According to r²SCAN+rVV10, amorphous Hf66Si21Al13 oxynitride with 10% N (remark: a learned potential made the glass; this method failed its lab check; its conductivities tend to be low) has a κ at room temperature in the Allen-Feldman model of 0.753 W m-1 K-1 and a thermal diffusivity α at room temperature of 0.312 mm²/s.